Computed values

vdW-DF-cx gives Ni2PdPtMn2 [P4/mmm] (under 6 GPa) a net spin moment of 1.44 μB/atom.